a Si vacancy near the interface of SiO2 on the polar faces of 4H-SiC, 0.7 Å into the 4H-SiC from interface 1, the Si face, (0001), of 4H-SiC against SiO2, at a site bonded to 3 C + 1 O by HISS (remark: one site in one model; the defect moves or rebonds away from this site; includes a wider rearrangement of the stack; the same calculation in HSE06 missed its lab check) -> thermodynamic charge-state transition energy (+2/+1) measured from the valence band top of 4H-SiC 1.38 eV, thermodynamic charge-state transition energy (+1/0) measured from the valence band top of 4H-SiC 2.69 eV